DFT results

r2SCAN predicts that rhombohedral Zr-Os-Co compound Zr2OsCo [R-3m, no. 166] (remark: not the ground state) has a mean density of states in a window of roughly ±0.4 eV centred on EF of 0.512 states/eV per atom and a maximum site-projected spin moment of 1.602 μ_B.

HSEsol gives Sc2Ni2Ge3 [Cmcm] (-1.5% biaxial strain in the (001) plane) a mean density of states in a window of roughly ±0.4 eV centred on EF of 0.333 states/eV per atom.

r2SCAN gives tetragonal V2GaS4 (vanadium gallium sulfide) [I41/amd, no. 141] (+2% [110] uniaxial strain) a mean density of states in a window of roughly ±0.4 eV centred on EF of 0.450 states/eV per atom, a maximum site-projected spin moment of 2.066 μ_B, a ΔE vs. the undeformed cell of 2.323 meV per atom and a uniaxial stress (tension positive) of 1.942 GPa.

r2SCAN predicts that orthorhombic Fe-Pt-Co compound FePtCo14 [Amm2, no. 38] has a mean density of states in a window of roughly ±0.4 eV centred on EF of 0.756 states/eV per atom, a spin polarisation of the electronic states near the Fermi level of -66.05 % and a maximum site-projected spin moment of 3.029 μ_B.

r2SCAN predicts that rhombohedral Ti-V-Mo-Co compound Ti3V3MoCo [R-3, no. 148] has a mean density of states in a window of roughly ±0.4 eV centred on EF of 1.091 states/eV per atom.

optB86b-vdW gives monoclinic C6H5NTe3 [P21/m, no. 11] (at 1 GPa) (remark: doubtful) a mean density of states in a window of roughly ±0.4 eV centred on EF of 0.147 states/eV per atom.

optB88-vdW gives monoclinic Sr-Pd-Al compound SrPdAl2 [P21/m, no. 11] a mean density of states in a window of roughly ±0.4 eV centred on EF of 0.470 states/eV per atom.

vdW-DF2 predicts that orthorhombic Ta-Ni-Pd-Au compound Ta2Ni3PdAu2 [Ibam, no. 72] (Ibam ordered phase, 50% dissimilar pairs) has a mean density of states in a window of roughly ±0.4 eV centred on EF of 0.749 states/eV per atom.

LDA (VWN) gives monoclinic TaNb3N4 (tantalum niobium nitride) [C2/c, no. 15] a mean density of states in a window of roughly ±0.4 eV centred on EF of 0.212 states/eV per atom.

LDA gives tetragonal Ni3Pt5Si4 (nickel platinum silicide) [I-42m, no. 121] (I-42m ordered phase, 75% dissimilar pairs) a mean density of states in a window of roughly ±0.4 eV centred on EF of 0.397 states/eV per atom.

HSE06 predicts that rhombohedral RuCo2Ni2Si10 (ruthenium cobalt nickel silicide) [R3m, no. 160] (-2.4% isotropic strain within the (0001) plane) has a mean density of states in a window of roughly ±0.4 eV centred on EF of 0.196 states/eV per atom.

PBEsol gives cubic Ni-In compound Ni3In [Pm-3m, no. 221] (spin-restricted) a mean density of states in a window of roughly ±0.4 eV centred on EF of 1.300 states/eV per atom and a relative energy E_rel (FM-initialized state taken as zero) of 4.93 meV per Ni atom.